Computed values

gaseous osmium tetroxide (OsO4), Os atom (bonded to 4 O), isolated molecule by HSE06 ΔSCF on r2SCAN+rVV10 geometries (remark: its lab check passed, but lacked some of these elements; its calibration, in a metal, may not carry over; functionals disagree widely; less sure for a transition metal in a compound) → osmium 4f7/2 ionisation energy referred to the vacuum level and calibrated against one measured line 65.69 eV